r2SCAN on r2SCAN+rVV10 geometries gives reacted HfCl4 (split into Cl3Hf (on O) and Cl (on Si)) on dehydrated amorphous SiO2 with strained, exposed Si sites and 1.4 free OH/nm² (at a coverage of 0.69/nm²) (remark: one small patch, and a learned potential made the glass; the surface is metastable, as it has a lower form; other products may be lower) an adsorption-induced vacuum level shift ΔE_vac (relative to the surface without adsorbate) of -0.02 eV.

r2SCAN on r2SCAN+rVV10 geometries gives the adsorbed product of the step O-H* + Hf(OtBu)4 → O-Hf(OtBu)3* + tBuOH on hydroxyl-covered (0001) face of alpha-Al2O3 bearing 15.3 bridged OH groups per square nanometre (at a coverage of 0.73/nm²) (remark: the product may have lower forms) an adsorption-induced vacuum level shift ΔE_vac (relative to the surface without adsorbate) of 0.44 eV.

r2SCAN on r2SCAN+rVV10 geometries predicts that the adsorbed product of the step O-ZrCl3* + H2O → O-ZrCl2(OH)* + HCl (earlier: ZrCl4 binds at O-H and loses Cl as HCl) on non-crystalline InGaZnO4 carrying 6.9 OH per nm² of surface (at a coverage of 0.86/nm²) (remark: one small patch, and a learned potential made the glass; the surface is metastable, as it has a lower form; the product may have lower forms) has an adsorption-induced vacuum level shift ΔE_vac (relative to the surface without adsorbate) of 1.37 eV.

r2SCAN on r2SCAN+rVV10 geometries gives intact adsorbed BH3 on Si(100)-p(2×2) (clean, buckled dimers) (at a coverage of 0.85/nm²) (remark: partly dissociated, with a bond stretched by over 18%) an adsorption-induced vacuum level shift ΔE_vac (relative to the surface without adsorbate) of 0.06 eV.

r2SCAN on r2SCAN+rVV10 geometries predicts that reacted H2S (split into SH (on Zr) and H (on O)) on clean m-ZrO2(-111) (at a coverage of 0.75/nm²) (remark: other products may be lower) has an adsorption-induced vacuum level shift ΔE_vac (relative to the surface without adsorbate) of 0.03 eV.

r2SCAN on r2SCAN+rVV10 geometries predicts that the adsorbed product of the step OH* + MeSO3H → O3SMe* + H2O on hydroxylated (-111) surface of monoclinic HfO2 with 2.3 terminal and 2.3 bridging OH groups per nm² (at a coverage of 0.76/nm²) (remark: the product may have lower forms) has an adsorption-induced vacuum level shift ΔE_vac (relative to the surface without adsorbate) of -0.48 eV.

r2SCAN on r2SCAN+rVV10 geometries predicts that intact adsorbed SiCl4 on bare β-Si3N4(0001) (coverage 0.67 per nm²) (remark: the surface is metastable, as it has a lower form; at best metastable, as a reacted form is lower) has an adsorption-induced vacuum level shift ΔE_vac (relative to the surface without adsorbate) of -0.50 eV.

r2SCAN on r2SCAN+rVV10 geometries predicts that intact adsorbed acetic acid on hydroxylated wurtzite ZnO(0001) (5.6 bridging OH/nm²) (at a coverage of 0.92/nm²) (remark: the slab has an unscreened polarization field; at best metastable, as a reacted form is lower; a bond of the surface opens) has an adsorption-induced vacuum level shift ΔE_vac (relative to the surface without adsorbate) of 1.03 eV.

r2SCAN on r2SCAN+rVV10 geometries predicts that reacted SiHMe3 (split into C2H7Si (on Al and N) and CH3 (on Al)) on pristine AlN(10-10) (at a coverage of 1.08/nm²) (remark: other products may be lower) has an adsorption-induced vacuum level shift ΔE_vac (relative to the surface without adsorbate) of -0.30 eV.